Calculated properties

[optB88-vdW//r²SCAN+rVV10] a-HfO2 with an OH site density of 6.7 sites/nm², inhibitor layer of trimethoxy(phenyl)silane (bound by SiPh(OMe)3 + H* → SiC8H11O2* + CH4O), 1.19 nm² periodic slab model (remark: r2SCAN+rVV10 missed its lab check on layers' densities and losses; one patch of a glass that a learned potential made; sensitive to the site): reaction energy per added molecule from 0 to 0.8 per nm² = -1.28 eV, reaction energy per added molecule from 0.8 to 1.7 per nm² = -1.17 eV, reaction energy per added molecule from 1.7 to 2.5 per nm² = -0.71 eV, reaction energy per added molecule from 2.5 to 3.3 per nm² = 0.59 eV
[ωB97M-V//r²SCAN+rVV10] amorphous SiO2 with 4.1 OH per nm², inhibitor layer of benzaldehyde (bound by benzaldehyde + H* → C7H7O*), 1.45 nm² cell (remark: r2SCAN+rVV10 missed its lab check on layers' densities and losses; one patch of a glass that a learned potential made; the slab has a lower form; this layer may not form): reaction energy per added molecule from 0 to 0.7 per nm² = -1.03 eV, reaction energy per added molecule from 0.7 to 1.4 per nm² = -0.57 eV, reaction energy per added molecule from 1.4 to 2.1 per nm² = -0.56 eV, reaction energy per added molecule from 2.1 to 2.8 per nm² = -0.82 eV, reaction energy per added molecule from 2.8 to 3.4 per nm² = -0.62 eV, reaction energy per added molecule from 3.4 to 4.1 per nm² = 0.34 eV
[BEEF-vdW on rev-vdW-DF2 geometries] bare Ru(0001) substrate, ordered monolayer of the thiol C4H10S (R-SH → RS* + ½ H2, R = butyl) (remark: not checked against measurements; a small difference, which magnifies errors): grafting energy per additional molecule between grafting densities of 3.97 and 4.54 nm⁻² (negative = favourable) = -1.7 eV, grafting energy per additional molecule between grafting densities of 4.54 and 5.29 nm⁻² (negative = favourable) = -2.5 eV
[HSE06-D3(BJ)//r²SCAN+rVV10] 2×1-reconstructed Si(100) with both atoms of each dimer terminated by one H apiece, inhibitor layer of aniline (bound by aniline → C6H6N* + H*, opening a bond of the surface), 1.18 nm² periodic slab model (remark: r2SCAN+rVV10 missed its lab check on layers' densities and losses; this layer may not form): reaction energy per added molecule from 0 to 0.8 per nm² = -0.64 eV, reaction energy per added molecule from 0.8 to 1.7 per nm² = -1.01 eV, reaction energy per added molecule from 1.7 to 2.5 per nm² = -0.53 eV, reaction energy per added molecule from 2.5 to 3.4 per nm² = -0.61 eV